Simulation summary

According to r2SCAN meta-GGA, As on Si's site in α-quartz SiO2 (P3221) (charge +1, atom: Si with 4 O at 1.60 to 1.68 Å, 3.1 Å from the defect) has a Bader charge of Si (ground state) of 3.23 e and a change in the Bader charge of Si (from the perfect crystal) of 0.00 e. At the r2SCAN on r2SCAN+rVV10 geometries level, a surface Si atom (bonded to H and 2 Si, and to C of the adsorbate; 1.4 Å below the adsorbate-free surface's top heavy atom) beside reacted benzaldehyde (inserted into a surface Si-Si bond) on Si(100)-(2×1) with every dimer capped by one OH and one H, the OH groups aligned on one side of the row (coverage = 0.85/nm2) (remark: other products may be lower) shows a Bader charge of Si (ground state) of 1.29 e and a Bader charge of Si (with the core hole, counting its charge) of -0.06 e.